Simulation summary

Q: What does r2SCAN+rVV10 give for an R-stacked bilayer of trigonal prismatic MoSe$_2$ with the top-layer anions directly above the bottom-layer metal atoms (sites labeled bottom to top, uppercase for anions and lowercase for cations)?
A: The perpendicular distance between facing atomic planes of neighbouring layers is 3.256 Å, the potential step (top vacuum minus bottom vacuum) is -48.2 mV, the ω$_{shear}$ (rigid layers) is 16.4 cm⁻¹ and the interlayer breathing mode of rigid layers is 28.5 cm⁻¹.

Q: What does r2SCAN+rVV10 give for an antiparallel PtS$_2$ homobilayer with the stacking sequence AbC AcB (out-of-plane pressure of 4 GPa, stacking labeled bottom to top, anions in uppercase) (remark: not checked against measurements)?
A: The perpendicular distance between facing atomic planes of neighbouring layers is 2.546 Å, the potential step (top vacuum minus bottom vacuum) is 160.2 mV, the ω$_{shear}$ (rigid layers) is 28.8 cm⁻¹, the interlayer breathing mode of rigid layers is 48.4 cm⁻¹, the atom-averaged electrostatic potential of the upper layer minus that of the lower layer is 148.3 mV and the transferred electron density Δn (bottom layer → top layer) is -6.76 ×10¹² cm⁻².

Q: What does optB86b-vdW give for an antiparallel HfSe$_2$ homobilayer with the stacking sequence AbC AcB (under -2% biaxial strain, stacking listed bottom to top, anions in uppercase) (remark: not checked against measurements; rough, as the gap is nearly or fully closed; sensitive to the choice of valence shells)?
A: The perpendicular distance between facing atomic planes of neighbouring layers is 3.111 Å.

Task: estimate the rev-vdW-DF2 result for a bilayer of α-In2Se3 (fourfold side up) on α-In2Se3 (fourfold side down) in AbBcA BaCcB stacking (at +4% biaxial strain, sites lettered from the bottom, anions in capitals) (remark: not checked against measurements; rough, as the gap is nearly or fully closed; sensitive to the choice of valence shells).
Answer: perpendicular distance between facing atomic planes of neighbouring layers 2.799 Å